Simulation summary

crystal & symmetry & system & method & remark & result \\
\hline
K2CdGeO4 & I-4 & (100) surface, 5.9 Å film & GGA-PBEsol & - & surface energy 0.32 J/m2 \\
Zr2AuAl3 & R-3m & neutral Al-on-Au antisite, 48-atom cell, from the pure elements & r²SCAN & - & defect formation energy 0.35 eV \\
K2AsHF6 & P1 & - & DD-r2SCANH & - & theoretical widest gap near the Fermi level 9.993 eV; theoretical gap between filled and empty levels 9.993 eV \\
hafnium titanium germanide HfTi$_3$Ge$_4$ & Pmmm & neutral vacant Ti site (Va$_{\mathrm{Ti}}$) (next to 8 Ge and 4 Ti), periodic cell with 32 atoms & r²SCAN & - & density of states within about 0.4 eV of the Fermi level 0.535 states/eV per atom \\
BaMg11Zn & C2/m & neutral Mg interstitial, 52-atom cell, from the pure elements & GGA-PBEsol & - & defect formation energy 1.09 eV \\
Fr2TaOCl5 & I4mm & (100) surface, 10.6 Å film & r2SCAN+D3(BJ)-ATM & - & ionization energy 6.92 eV \\
cobalt aluminum germanide Co$_6$AlGe & P4/mmm & - & r²SCAN & - & density of states within about 0.4 eV of the Fermi level 0.597 states/eV per atom; spin polarisation near the Fermi level -45.79 %; largest spin moment on one atom 1.895 μB \\
TaNb3S10 & P1 & - & r²SCAN & - & mean distance from Nb to its 6 nearest neighbours 2.520 Å \\
intermetallic CaNi$_2$In$_2$ & C2/m & (010) face, 7.9 Å thick film & r2SCAN+rVV10 & - & density of states within about 0.2 eV of the Fermi level 0.655 states/eV per atom \\
iridium bismuth oxide Ir$_2$BiO$_6$ & P$\bar{3}$1m & - & HISS & not the ground state; doubtful: this method may have relaxed the cell to another structure than the given one & theoretical band gap 0.00 eV \\
lanthanum palladium silver phosphide La$_2$Pd$_3$AgP$_4$ & P$\bar{4}$m2 & As incorporated on the P sublattice (As$_{\mathrm{P}}$) (site 3 of 3), dopant: As, 25% & optB86b-vdW & - & density of states within about 0.4 eV of the Fermi level 0.357 states/eV per atom \\
hafnium tin platinum sulfide HfSn$_2$Pt$_2$S$_{10}$ & P3m1 & Sb incorporated on the Sn sublattice (Sb$_{\mathrm{Sn}}$) (site 1 of 2), sublattice concentration 1/6 & HSE & - & theoretical gap between filled and empty levels 0.000 eV \\
Al$_2$In$_2$N$_3$P & Pm & neutral Al-on-In antisite defect (Al$_{\mathrm{In}}$) (next to 2 N and 2 P), (001) biaxial strain ε = -2.4% (indexed on the ordered crystal's axes), 32 atoms per cell & PBEsol+D3(BJ) & - & theoretical gap between filled and empty levels 0.000 eV \\
yttrium platinum gallium germanide YPt$_2$GaGe & P4/nmm & (100) face, 8.3 Å thick film & r²SCAN & - & mean distance to the nearest neighbour 2.571 Å; distance between the film's outermost nuclei 6.936 Å; shortest distance between two atoms 2.414 Å \\
hafnium vanadium molybdenum oxide HfV$_2$MoO$_{10}$ & Pmn2$_1$ & - & GGA-PBEsol & - & energy of formation -2.51 eV/atom \\
Ba4SbBr5 & C2/m & (010) surface, 7.4 Å film & HSE & - & electron affinity 2.01 eV \\